Q: What does PBE+U give for Rb4MgNi3F12 (space group Cmmm)?
A: The lattice constant a is 8.253 Å, the lattice constant b is 16.51 Å and the lattice constant c is 4.132 Å.